{"compound": "TiCoAgAl", "space_group": "P4mm", "system": "neutral Co vacancy, 32-atom cell", "method": "PBEsol+DMFT", "largest lasting moment of a d shell in the paramagnet [μB]": 0.371, "largest instantaneous moment of a d shell [μB]": 1.678}
{"compound": "CaMnIrGe2", "space_group": "I-4m2", "system": "(100) surface, 6.0 Å film", "method": "PBEsol+DMFT", "largest lasting moment of a d shell in the paramagnet [μB]": 3.511, "largest instantaneous moment of a d shell [μB]": 3.650}